Simulation summary

Ag6MnSe4 [I-42m, #121] by hybrid DFT (HSE06) -> calculated electronic band gap 0.14 eV
Cs5InBr6 [C2/m] by hybrid DFT (HSE06) -> calculated electronic band gap 4.53 eV
Mg2ScTa3N6 [C2/m] by hybrid DFT (HSE06) -> calculated electronic band gap 0.00 eV
SrIrInSn [R3m, #160] by hybrid DFT (HSE06) -> calculated electronic band gap 0.00 eV
CuCr2O4 [I41/amd] by GW (G₀W₀@HSE06) -> calculated electronic band gap 2.70 eV
IrGaAl [Pnma, #62] by DFT (r2SCAN) -> calculated electronic band gap 0.00 eV
NaOH·H2O [Pbca] by hybrid DFT (HSE06) -> calculated electronic band gap 6.26 eV
Y5Rh4Si10 [P4/mbm] by DFT (r2SCAN) -> calculated electronic band gap 0.00 eV
CaNi4Ga4 [P42/nmc, #137] by DFT (r2SCAN) -> calculated electronic band gap 0.00 eV
SrLaPSe [R3m, #160] by hybrid DFT (HSE06) -> calculated electronic band gap 1.57 eV
K2LaYTe4 [P2/m, #10] by hybrid DFT (HSE06) -> calculated electronic band gap 2.05 eV
K4CuPu3O12 [Im-3m, #229] by hybrid DFT (HSE06) -> calculated electronic band gap 0.86 eV